{"formula": "WSe3", "sg": "P6/mmm", "xc": "GGA-PBE", "density of states within about 0.4 eV of the Fermi energy [states/eV per atom]": 0.744}
{"formula": "NbNiSi", "sg": "F-43m", "xc": "GGA-PBEsol", "remark": "doubtful", "density of states within about 0.4 eV of the Fermi energy [states/eV per atom]": 0.851}
{"formula": "CsCl-type PdMn", "xc": "GGA-PBEsol", "remark": "doubtful", "density of states within about 0.4 eV of the Fermi energy [states/eV per atom]": 0.593}
{"formula": "Fe₅CdO₈", "sg": "F-43m", "xc": "rSCAN", "density of states within about 0.4 eV of the Fermi energy [states/eV per atom]": 0.317, "degree of spin polarisation around E_F [%]": -64.28, "highest spin magnetic moment among all atomic sites [μ_B]": 3.944}
{"formula": "Ti₂TaMoSe₈", "sg": "Pmm2", "xc": "rev-vdW-DF2", "density of states within about 0.4 eV of the Fermi energy [states/eV per atom]": 0.526}
{"formula": "Cu2CoAl", "sg": "P-3m1", "case": "-0.75% uniaxial strain along [0001]", "xc": "GGA-PBEsol", "density of states within about 0.4 eV of the Fermi energy [states/eV per atom]": 0.713, "highest spin magnetic moment among all atomic sites [μ_B]": 1.740}
{"formula": "MnS2", "sg": "Pa-3", "xc": "GGA-PBEsol", "remark": "doubtful: the average over energy may be far from the value at the Fermi level itself, and can even change the other way", "density of states within about 0.4 eV of the Fermi energy [states/eV per atom]": 0.636}
{"formula": "Ru₄Pt₂NiAl₇", "sg": "P4mm", "case": "pressurized to 8 GPa", "xc": "TPSS", "density of states within about 0.4 eV of the Fermi energy [states/eV per atom]": 0.421}
{"formula": "MnO", "sg": "I-4m2", "xc": "GGA-PBE", "remark": "doubtful", "density of states within about 0.4 eV of the Fermi energy [states/eV per atom]": 0.062}
{"formula": "PdS2", "sg": "Pa-3", "case": "on the lattice of PdSe2", "xc": "GGA-PBEsol", "density of states within about 0.4 eV of the Fermi energy [states/eV per atom]": 0.602}
{"formula": "NbW₂MoS₈", "sg": "P3m1", "case": "pressurized to 4 GPa", "xc": "rev-vdW-DF2", "remark": "doubtful", "density of states within about 0.4 eV of the Fermi energy [states/eV per atom]": 0.184}
{"formula": "In₃Cu₅O₄", "sg": "Cm", "case": "pressurized to 6 GPa", "xc": "GGA-PBEsol", "remark": "doubtful", "density of states within about 0.4 eV of the Fermi energy [states/eV per atom]": 0.179}